[r2SCAN] tetragonal Be2SeS (No. 122), (103)-oriented surface, a half layer of Be termination above S, from the bulk band edges: EA = 3.28 eV
[r2SCAN+U+rVV10] triclinic Cr3In2F8 (No. 2), (001)-oriented surface, In termination above F, from the bulk band edges: EA = 2.94 eV